Simulation summary

Compound  Symmetry  System  Theory  Remark  Result
a shorted capacitor of polar (Pca21) HfO2 (001) between W(110) electrodes  -  8 cation planes thick, bcc W strained to fit the film, abrupt single-domain model, polarization counted from cubic fluorite, with 1 O added for each outermost cation at its top interface  TASK on r2SCAN+rVV10 geometries  not checked against measurements  change in mean electron barrier of both interfaces on polarization reversal (P<sub>up</sub> − P<sub>down</sub>) -0.54 eV
pristine amorphous HfO<sub>2</sub> surface  -  etch step *HfF + HF(g) → *HfF-F + H (on 1 O), where F is shared with Hf (HF splitting its H-F bond; once the site has reacted with 1 HF), 1.19 nm² surface cell  transition-state theory on HSE06-D3(BJ)//r2SCAN+rVV10  not checked against measurements; one patch of a glass that a learned potential made  log10 r (r in s⁻¹ per free site) from the gas phase at 1 Torr, 25 °C 4.5; log10 r (r in s⁻¹ per free site) from the gas phase at 1 Torr, 250 °C 3.6; log10 r (r in s⁻¹ per free site) from the gas phase at 1 Torr, 600 °C 3.2; log10 of the surface reaction rate constant in s⁻¹ at 25 °C, from the adsorbed state 6.1; log10 of the surface reaction rate constant in s⁻¹ at 250 °C, from the adsorbed state 8.6; log10 of the surface reaction rate constant in s⁻¹ at 600 °C, from the adsorbed state 9.9
the reaction RuCp2* → Ru(cyclo[CCHCHCHCH])(Cp)* + H* on Ru(10-15) precovered with 1.8 (Cp) per nm²  -  1.69 nm² cell  harmonic transition-state theory on r2SCAN+rVV10//rev-vdW-DF2  the same calculation in rev-vdW-DF2 missed its lab check on clean surfaces' barriers; an adsorbate's ring lies on the surface, and has nearly left its metal; may be too fast, as any rise to the separated fragments isn't counted  log10 of the rate constant of the forward reaction in s⁻¹ at 200 °C 10.2; log10 of the rate constant of the forward reaction in s⁻¹ at 300 °C 10.7; log10 of the rate constant of the forward reaction in s⁻¹ at 400 °C 11.1
β-Si3N4(0001) with 6.0 NH2 and 6.0 NH per nm²  -  reaction N-SiHCl2* + H → N-SiCl2* + H2 (hydrogen abstraction by a radical; following N-H* + SiHCl3 → N-SiHCl2* + HCl; the grafted Si is bonded to one NH of the surface), 1.50 nm² cell  r2SCAN+rVV10  -  E<sub>HOMO</sub> − E<sub>vac</sub> of the slab before the reaction step -4.84 eV; energy of the slab's lowest unoccupied state relative to the vacuum level before reaction -0.80 eV; vacuum-referenced highest occupied level of the reacted slab once any volatile product has desorbed -4.90 eV; E<sub>LUMO</sub> − E<sub>vac</sub> of the slab after reaction, with any gaseous byproduct removed -3.04 eV
(101) surface of α-cristobalite SiO<sub>2</sub> with 4.9 Q³ silanols per nm²  -  reaction O-H* + Si3H8 → O-SiH2(SiH3)* + SiH4 (first ligand exchange), 1.63 nm² supercell  transition-state theory on HSE06-D3(BJ)//r2SCAN+rVV10 with a CCSD(T) cluster correction  r2SCAN+rVV10 missed its lab check on barriers  log10 of the barrier-crossing rate in s⁻¹ per vacant site from the gas phase at 100 °C and 1 Torr -18.3; log10 of the barrier-crossing rate in s⁻¹ per vacant site from the gas phase at 200 °C and 1 Torr -14.3; log10 of the barrier-crossing rate in s⁻¹ per vacant site from the gas phase at 300 °C and 1 Torr -11.8; log10 of the barrier-crossing rate in s⁻¹ per vacant site from the gas phase at 400 °C and 1 Torr -9.9; base-10 logarithm of the forward reaction rate constant (s⁻¹) from the adsorbed complex at 100 °C -13.9; base-10 logarithm of the forward reaction rate constant (s⁻¹) from the adsorbed complex at 200 °C -8.5
O₂Si≡Si• centre near the SiO<sub>2</sub>/Si(110) interface  -  1.4 Å into the amorphous SiO2 from interface 1, total charge 0, reaction: Si-F + H2O → Si-OH + HF  DFT-r2SCAN  one path at one site in one model; the products have a lower arrangement; not checked against measurements  reaction energy ΔE<sub>r</sub> (E<sub>FS</sub> − E<sub>IS</sub>) 1.08 eV
N diffusion along the Σ3 (111)[1-10] symmetric tilt grain boundary in fcc Cu  -  -  DFT-PBEsol  the same calculation in r2SCAN missed its lab check  migration activation energy E<sub>m</sub> of the N interstitial along [1-10] 1.10 eV; migration activation energy E<sub>m</sub> of the N interstitial along [11-2] 1.10 eV
Rh1 Si1  Pnma, No. 62  Re diffusion by exchange with a vacancy, replacing rhodium, paired with a rhodium vacancy, b the shortest and c the longest axis  optB86b-vdW on r2SCAN geometries  not checked against measurements  E<sub>b</sub>(solute–vacancy), with E<sub>b</sub> > 0 for attraction 0.26 eV